According to r2SCAN, an O atom (bonded to 1 In, 1 Ga and 1 Zn at 1.79 to 2.11 Å) in low-density non-crystalline InGaZnO4 (mass density 5.24 g/cm³) (pristine structure from quench run 7) (remark: such values missed their lab check; a learned potential made the glass) has a C_Q(¹⁷O) of 5.61 MHz and a quadrupolar asymmetry parameter η_Q of 0.38.